Computed values

compound, symmetry, system, method, remark, result
W6Fe7, R-3m, -, DFT-PBEsol, doubtful, volume 12.5 Å³ per atom
Hf3Fe2Ni, I4/mmm, I4/mmm order with 56% unlike pairs, DFT-r2SCAN, -, energy of formation -0.19 eV per atom
GaLuO3, "Cmcm, orthorhombic", -, HSE06+BSE, -, refractive index at 589 nm with excitons 2.096
CdSe (cadmium selenide), "Fm-3m, cubic", "+1.5% uniaxial strain along [001], other dimensions held", DFT-r2SCAN, -, "density of states within about 0.2 eV of the Fermi level 0.170 states/eV per atom; mean Fermi velocity 3.082 10⁵ m/s; energy relative to the unstrained cell 1.466 meV/atom; uniaxial stress, positive in tension 1.642 GPa"